| Formula | Symmetry | Method | Lowest q = 0 optical phonon frequency ν_opt (minus sign if imaginary) [cm^-1] |
|---|---|---|---|
| trigonal Hg5Mg3S7Se | P3m1, no. 156 | PET-OMat-S (machine-learned potential) | 15.62 |